Q: What does PBEsol ΔSCF on r²SCAN+rVV10 geometries give for a surface Si atom (bonded to 3 N, and to C of the adsorbate; 0.2 Å below the adsorbate-free surface's top heavy atom) beside reacted HfCp(NMe2)3 (split into C11H22HfN3 (on N and Si) and H (on N)) on pristine β-Si3N4(0001) (coverage 0.67 × 10¹⁴ cm⁻²) (remark: its lab check passed, but had no case like this; the surface is metastable, as it has a lower form; other products may be lower)?
A: The Si 2p3/2 BE (vs. E_vac of the adsorbate-free surface, one-point calibration to experiment) is 106.03 eV and the Si 2p3/2 BE shift from the substrate signal is -0.69 eV.

Q: What does HSE06 ΔSCF on r²SCAN+rVV10 geometries give for a surface Si atom (bonded to O and 2 Si, and to O of the adsorbate; 1.5 Å below the adsorbate-free surface's top heavy atom) beside reacted SO2 (inserted into a surface Si-Si bond) on Si(100)(2×1) with 0.5 ML OH and 0.5 ML H paired on each dimer, with OH confined to one side of the row (coverage 0.85 × 10¹⁴ cm⁻²) (remark: its lab check passed, but had no case like this; the surface is metastable, as it has a lower form; other products may be lower)?
A: The Si 2p3/2 BE (vs. E_vac of the adsorbate-free surface, one-point calibration to experiment) is 105.43 eV and the Si 2p3/2 BE shift from the substrate signal is 1.75 eV.